Q: What does AM05 give for a Sb atom occupying an As lattice site in Li2Mg3As2S [P4/mmm, #123] (on 1 of 8 sublattice sites) (remark: doubtful: it includes the strain energy of another functional's geometry)?
A: The substitution energy is 0.54 eV.

Q: What does GGA-PBE give for MgCdZn2O4 [P3m1, #156]?
A: The direction-averaged hole mass m_h (harmonic mean) is 0.666 m₀, the polycrystalline shear modulus in the Voigt-Reuss-Hill approximation is 32.27 GPa, the E_VRH is 88.54 GPa, the c11 is 159.0 GPa and the c12 is 90.20 GPa.

Task: estimate the vdW-DF2 result for dilead trioxide(010) surface [Cmcm, #63] (film 5.5 angstroms in thickness) (remark: doubtful: it includes the strain energy of another functional's geometry).
Answer: surface energy γ 0.72 J m⁻²

Q: What does PET-OMAD-S (machine-learned potential) give for Pt4InSb [C2/m, #12]?
A: The formation energy is -0.24 eV per atom.